First-principles data

Q: What does r2SCAN+rVV10 give for wz-GaN:Ca,Zr with 16.7% Ca and 16.7% Zr as percentages of all cation sites ((0001) film, equibiaxial strain 0%, one SQS realization, cell contents Ga₃₂Ca₈Zr₈N₄₈)?
A: The mean Born effective charge of N (perpendicular to c) is -2.82 e and the mean Born effective charge of N (along c) is -2.94 e.